Simulation summary

Hf₅C₄N (C2/m), (100) surface plane, thickness t = 4.7 Å by HISS → WF 4.44 eV